According to PBEsol, ordered MgS<sub>0.5</sub>Se<sub>0.5</sub> (P3m1) has a lattice constant a of 4.121 Å, a lattice constant c of 6.607 Å, a density of 2.728 g/cm³ and a mean distance to the nearest neighbour of 2.478 Å.

According to SevenNet-l3i5 (machine-learned potential), In<sub>3</sub>NAsSb (P3m1) (pressurized to 0.5 GPa) has a volume of 26.2 Å³ per atom.

At the r2SCAN level, delta-WN (biaxially strained by +0.8% in the (0001) plane) shows a density of states within about 0.2 eV of the Fermi level of 0.500 states/eV per atom and a mean Fermi velocity of 7.107 10⁵ m/s.

At the MACE-MPA-0 (machine-learned potential) level, Ir<sub>4</sub>Mn<sub>3</sub>Al (Im-3m) shows a shear modulus (Hill average) of 83.14 GPa, a Young's modulus (Hill average) of 224.6 GPa, an elastic constant C11 of 291.8 GPa, an elastic constant C12 of 230.7 GPa and an elastic constant C44 of 158.1 GPa.

At the PBEsol level, ordered Sn<sub>0.25</sub>Si<sub>0.75</sub> (P3m1) (strained +3% in shear between [11-20] and [0001]) shows a theoretical band gap of 0.00 eV.

According to PBEsol, MgGeSb<sub>2</sub> (Pna2<sub>1</sub>) has a volume of 31.2 Å³ per atom.

According to PBE, T1-phase NaNbO<sub>3</sub> has an energy relative to the R3c structure of 11.19 meV/atom.

At the PBE+D3(BJ) level, ordered Cd<sub>0.25</sub>Hg<sub>0.75</sub>Br<sub>2</sub> (P-42m) (biaxially strained by +1% in the (001) plane) shows a strain normal to the (001) plane of -1.639 %.